Calculated properties

| Compound | Space group | Case | Functional | Remark | Result |
|---|---|---|---|---|---|
| α-Al2O3 | - | Zn–N complex (Zn(Al)–N(O)), lowest-energy configuration for each charge state | DD-r2SCAN | the supercell may bias an open shell's anisotropy; not checked against measurements | lowest principal value of the elastic dipole (positive if it expands the crystal) (charge 0) 9.5 eV; middle principal value of the elastic dipole (positive if it expands the crystal) (charge 0) 11.7 eV; highest principal value of the elastic dipole (positive if it expands the crystal) (charge 0) 19.4 eV |
| Si2N2O | Cmc21, No. 36 | B–B complex (B(Si)–B(Si)), lowest-energy configuration for each charge state | DD-r2SCAN | the pair may not be bound; not checked against measurements | lowest principal value of the elastic dipole (positive if it expands the crystal) (charge -2, Fermi level at the valence band top) -13.6 eV; middle principal value of the elastic dipole (positive if it expands the crystal) (charge -2, Fermi level at the valence band top) -11.3 eV; highest principal value of the elastic dipole (positive if it expands the crystal) (charge -2, Fermi level at the valence band top) -9.5 eV |
| monoclinic HfO2 | P21/c | Al on Hf's site next to S on O's site, in its lowest form at each charge | r2SCAN | not checked against measurements | lowest principal value of the elastic dipole (positive if it expands the crystal) (charge -1, Fermi level at the valence band top) 6.0 eV; middle principal value of the elastic dipole (positive if it expands the crystal) (charge -1, Fermi level at the valence band top) 13.6 eV; highest principal value of the elastic dipole (positive if it expands the crystal) (charge -1, Fermi level at the valence band top) 20.4 eV |
| 4H-SiC | - | O–Al complex (O(C)–Al(Si)), lowest-energy configuration for each charge state | HSE06 | not checked against measurements | lowest principal value of the elastic dipole (positive if it expands the crystal) (charge -1, Fermi level at the valence band top) -0.2 eV; middle principal value of the elastic dipole (positive if it expands the crystal) (charge -1, Fermi level at the valence band top) 5.2 eV; highest principal value of the elastic dipole (positive if it expands the crystal) (charge -1, Fermi level at the valence band top) 19.5 eV |